Compound	Space group	Case	Theory	Remark	Magnetization M [μB per atom]
IrCoAl2	P4/mmm	+2.4% uniaxial strain along [100]	DFT (LDA)	-	0.0
Sr2SbVO6	Pm	-1% uniaxial strain along [100]	DFT-PBE	doubtful: the k-mesh, or the interpolation on it, may be too coarse	0.1